Calculated properties

Formula	Space group	System	Functional	Result
Ni8Si16H	Imm2	spin polarization neglected	DFT (r2SCAN)	density 4.79 g/cm³; cohesive energy 4.83 eV/atom; states at Fermi level 0.282 per eV per atom
GaGeS2	P-3m1	-	hybrid DFT (HSE06)	theoretical band gap 0.7 eV